formula & theory & remark & segregation energy from the energetically most favorable site in bulk ruthenium (negative if exothermic) [eV] \\
\hline
Cu diffusing along the (20-21)[1-210] STGB of hcp Ru & DFT (r2SCAN) & this method missed its lab check & -0.57 \\